Calculated properties

[HSE06 on r2SCAN geometries] a-InGaZnO₄ (cooling rate 270 K/ps), O atom (neighbours Ga at 1.82 Å (which has 4 O), In at 2.03 Å (4 O), Zn at 2.18 Å (3 O); 1.95 Å from the defect) at an O vacancy holding one H (charge 0; as H on metal; the missing O was bonded to 1 In, 1 Ga and 1 Zn; nearest metals Zn at 1.4 Å, Ga at 2.0 Å, In at 3.0 Å, In at 3.2 Å and Ga at 3.3 Å) (remark: a learned potential made the glass; it may ionize in a larger cell; this form is never the stable one in HSE06): local s spin magnetization inside the PAW sphere = 0.006 electrons, spin-up minus spin-down p occupancy of the atom's PAW sphere = 0.093 electrons